First-principles data

Task: estimate the r2SCAN+rVV10 result for C$_4$H$_{12}$N$_4$O$_7$Zn (P-1).
Answer: number of electrons in occupied 2p states per N atom 3.0, occupied N 2p band center relative to the valence band maximum -6.03 eV, number of electrons in occupied 1s states per H atom 0.6 and occupied H 1s band center relative to the valence band maximum -5.16 eV

Q: What does r²SCAN give for Sr2PdIn8 (P4/mmm)?
A: The unscreened Drude plasma energy is 5.08 eV, the minimum unscreened plasma energy over polarizations is 4.14 eV, the ħω of the lowest plasmon is 11.28 eV, the localized surface plasmon resonance quality factor −ε$_1$/ε$_2$ at 633 nm is 1.1, the α$_s$ (opaque sample) is 23 % and the daylight transmission at 10 nm thickness is 21 %.